Computed values

Task: estimate the r2SCAN+rVV10 result for a surface O atom (bonded to 2 In, and to Mo of the adsorbate; 0.3 Å above the adsorbate-free surface's top heavy atom) beside intact adsorbed MoF6 on bare bixbyite In2O3(111) (coverage 0.56 per nm²) (remark: partly dissociated, with a bond stretched by over 18%; at best metastable, as a reacted form is lower; a bond of the surface opens).
Answer: shortest bond length O-In 2.32 Å, longest bond length O-In 2.41 Å and bond length O-Mo (to the adsorbate) 1.82 Å